Simulation summary

With DFT (PBE), we obtain for a nanosheet of ordered HfS0.5Se1.5 an IP of 5.7 eV. Calculations on Cd2ZnSe3 (P3m1) with MACE-MPA-0 (machine-learned potential) yield a Voigt–Reuss–Hill shear modulus of 15.18 GPa, a Hill-averaged Young's modulus of 40.81 GPa, an elastic stiffness constant C11 of 67.43 GPa, an elastic stiffness constant C12 of 32.33 GPa, an elastic stiffness constant C13 of 28.42 GPa and an elastic stiffness constant C33 of 79.35 GPa. Calculations on CoPdPt2Si4 (Pm) with DFT (PBE) yield an average DOS within approximately ±0.2 eV of the Fermi level of 0.290 states/eV per atom. Calculations on NiPtRu2 (P2/m) (pressurized to 3 GPa) with DFT (PBEsol) yield an average DOS within approximately ±0.2 eV of the Fermi level of 1.526 states/eV per atom and a Fermi velocity averaged over the Fermi surface of 3.030 10⁵ m/s. Calculations on a nanosheet of GeSe (uniaxial strain of +2.25% parallel to the shortest primitive vector, no Poisson relaxation) with DFT-LDA (remark: without LO-TO splitting) yield a highest-frequency Γ mode without LO–TO splitting of 242 1/cm. Calculations on LiNO3 (R-3c) (+1% uniaxial strain parallel to [11-20]) with DFT (PBEsol) yield an E_strained − E_unstrained of 0.118 meV/atom and a uniaxial stress (tension positive) of 0.881 GPa. With r2SCAN meta-GGA, we obtain for HfZrC2 (P4/mmm) an E_f of -1.1 eV/atom. Calculations on cubic perovskite ZrPbO3 with HSEsol yield a theoretical Eg (direct) of 3.403 eV. With DFT (PBEsol), we obtain for ZnCdMgO3 (P3m1) an elastic stiffness constant C33 of 221.6 GPa and an elastic stiffness constant C44 of 20.35 GPa. Calculations on ZnSnO3 (C2/m) (+0.8% biaxial strain in the (100) plane) with rigid-ion Morse (force field) yield an average volume per atom of 12 Å3/atom. With HSE06@PBE, we obtain for ordered AlTa0.5Nb0.5O4 (Cm) a theoretical Eg (direct) of 5.931 eV. With DFT (PBE), we obtain for AlGa2As3 (Cm) a lattice parameter a of 21.14 Å, a b of 4.076 Å, a c-axis lattice parameter of 7.046 Å, a ρ of 4.539 g cm⁻³, an average nearest-neighbour interatomic distance of 2.489 Å and a β angle of the conventional unit cell of 109.4 degrees. Calculations on tetragonal SnP (ε_biax = -3% in the (001) plane) with WC yield an average volume per atom of 21 Å3/atom. With MACE-MPA-0 (machine-learned potential), we obtain for V2TiWO8 (P2/m) (+3% uniaxial strain parallel to [001]) an E_strained − E_unstrained of 3.880 meV/atom and a uniaxial stress (tension positive) of 3.759 GPa. Calculations on orthorhombic NbKO3 (ε_biax = -1% in the (100) plane) with HSE06@PBE yield a theoretical Eg (direct) of 4.430 eV. Calculations on Ti4B3C (Pm) with PET-OMAD-S (machine-learned potential) yield an average volume per atom of 10 Å3/atom. Calculations on fcc Ca with r2SCAN+rVV10 (remark: doubtful) yield a Fermi velocity averaged over the Fermi surface of 4.214 10⁵ m/s. With non-SCC DFTB (tight binding), we obtain for moganite (SiO2) (C2/c) (-1% uniaxial strain parallel to [001]) an E_strained − E_unstrained of 0.187 meV/atom and a uniaxial stress (tension positive) of -0.490 GPa. Calculations on Cd5MgO6 (Cm) with MACE-MPA-0 (machine-learned potential) yield an average volume per atom of 16 Å3/atom. Calculations on AlPN2 (P3m1) with rev-vdW-DF2 yield an average volume per atom of 13 Å3/atom. With SevenNet-l3i5 (machine-learned potential), we obtain for Al2Hf5C3 (R-3m) (remark: without LO-TO splitting) a highest-frequency Γ mode without LO–TO splitting of 646 1/cm. Calculations on Ta3TiC4 (P3m1) with DFT-LDA yield an E_f of -0.1 eV/atom. Calculations on VWO5 (I4mm) with MACE-MPA-0 (machine-learned potential) (remark: without LO-TO splitting) yield a highest-frequency Γ mode without LO–TO splitting of 914 1/cm. With DFT (PBEsol), we obtain for ordered Ta0.5Nb0.5Te4 (P422) an average volume per atom of 28 Å3/atom.